Calculated properties

Compound	Symmetry	Functional	Result
CaZr(BO3)2	R-3	r2SCAN meta-GGA	average effective mass of the heavier carrier 2.37 m₀; heavier-to-lighter carrier mean effective mass ratio 1.08
half-Heusler YNiSb	-	r2SCAN+rVV10	average effective mass of the heavier carrier 0.68 m₀